HISS gives Pt<sub>4</sub>Pd<sub>5</sub>Zn (110) (space group Pmmm) (9.0 Å film) a work function of 5.39 eV.
r2SCAN+SOC predicts that NbW (110) (space group Amm2) (8.3 Å film) has a work function of 3.89 eV.
HSE predicts that the (110) surface of RhPd8 (space group I4/mmm) (11.6 Å film) has a work function of 5.08 eV.
GGA-PBEsol predicts that Pd<sub>5</sub>Zn (10-10) (space group P-62m) (16.3 Å film) has a work function of 4.81 eV.